Simulation summary

Task: estimate the RPBE result for Nb in bcc Mo at the Σ = 3 symmetric tilt boundary, GB plane (111), rotation axis [1$\bar{1}$0] (1 solute atom per 0.69 nm²) (remark: only its sign in r2SCAN was checked against measurements).
Answer: change in ideal work of separation per segregant atom, Rice-Wang thermodynamic model, segregant at its most favourable site on either fracture surface (negative if embrittling) -0.02 eV

Q: What does DFT-PBEsol give for Ta at the coincidence interface of Cu(111) with Ta-terminated WC-type TaN(0001) (A = 0.66 nm² per solute, coincidence lattice of 4:3 surface meshes, azimuthal rotation 30°, TaN strained by -0.6% and -0.6%) (remark: the same calculation in r2SCAN missed its lab check; an idealized interface, with no sites tried inside the TaN; the conductor would break within itself first)?
A: The Rice-Wang strengthening energy per solute atom (positive = strengthening, negative = embrittling), solute remaining on the TaN surface is 1.31 eV.

Q: What does DFT (r2SCAN) give for C at the Rh/SiO$_{2}$ coincidence phase boundary, (111) plane of Rh against the O-terminated (0001) plane of α-quartz SiO$_{2}$ (A = 0.81 nm² per solute, coincidence lattice of 13:4 surface meshes, azimuthal rotation 13.9°, SiO$_{2}$ strained by -1.5% and -1.5%) (remark: this method missed its lab check; an idealized interface, with no sites tried inside the SiO2; the host has moments that may be an artifact; the fracture surfaces are metastable; the bare oxygen-rich face may have a lower form)?
A: The ΔW$_{sep}$ per solute atom (Rice-Wang), solute on the Rh fracture surface, negative for embrittlement is -0.57 eV and the change in ideal work of separation per area, solute remaining on the Rh surface is -0.11 J m-2.

Q: What does DFT-PBEsol give for Ti at the coincidence interface of Ru(0001) with N-terminated TiN(111) (one solute atom per 1.01 nm², matched at 16:13 surface cells, rotated by 13.9°, TiN strained by 0.3% and 0.3%) (remark: the same calculation in r2SCAN missed its lab check; an idealized interface, with no sites tried inside the TiN)?
A: The Rice-Wang strengthening energy per solute atom (positive = strengthening, negative = embrittling), solute remaining on the TiN surface is -1.12 eV.

Q: What does DFT-PBEsol give for Cu at the Rh(111)/TiN(111) coincidence interface with N-terminated TiN (A = 1.00 nm² per solute, coincidence lattice of 16:13 surface meshes, azimuthal rotation 13.9°, TiN strained by -0.4% and -0.4%) (remark: the same calculation in r2SCAN missed its lab check; an idealized interface, with no sites tried inside the TiN)?
A: The Rice-Wang strengthening energy per solute atom (positive = strengthening, negative = embrittling), solute remaining on the TiN surface is -0.17 eV.

Task: estimate the DFT (r2SCAN) result for Ag substituting for Al at the Σ5 (310)[001] symmetric tilt grain boundary in NiAl with the CsCl structure (1 solute atom per 0.78 nm²) (remark: not checked against measurements; the host has moments that may be an artifact).
Answer: change in ideal work of separation per segregant atom, Rice-Wang thermodynamic model, segregant at its most favourable site on either fracture surface (negative if embrittling) -0.47 eV, work of separation with solute minus that without, per area (solute at the most stable site of either fracture surface) -0.10 J m-2 and free-surface segregation energy ΔE$_{seg}$^FS in NiAl, relative to the solute on a substitutional bulk site, for the most stable site on either fracture surface (negative = segregation favored) -1.17 eV

Task: estimate the RPBE result for the Cu(111)/bcc Ta(110) CSL heterointerface containing Ti (solute coverage 1 atom per 0.78 nm², 14:10 coincidence cell, 10.2° rotation, Ta strained 3.1% and -2.7%) (remark: the same calculation in r2SCAN missed its lab check; an idealized interface, with no sites tried inside the Ta; the conductor would break within itself first).
Answer: ΔW$_{sep}$ per solute atom (Rice-Wang), solute on the Ta fracture surface, negative for embrittlement 0.87 eV

Task: estimate the DFT-PBEsol result for N segregant at the coincidence interface between Rh(111) and β-Si$_{3}$N$_{4}$(0001) (A = 1.56 nm² per solute, coincidence lattice of 25:3 surface meshes, azimuthal rotation 30°, Si$_{3}$N$_{4}$ strained by 2% and 2%) (remark: the same calculation in r2SCAN missed its lab check; an idealized interface, with no sites tried inside the Si3N4).
Answer: ΔW$_{sep}$ per solute atom (Rice-Wang), solute on the Rh fracture surface, negative for embrittlement -1.17 eV